| compound | symmetry | system | method | result |
|---|---|---|---|---|
| Mo$_3$Nb$_2$Ti(110) slab | No. 123 | film thickness 6.7 Å | HSE03 | theoretical band-gap energy 0.00 eV |
| CoInNi$_2$Sb(11-20) slab | No. 187 | film thickness 4.1 Å | r2SCAN+rVV10 | electron work function 4.48 eV |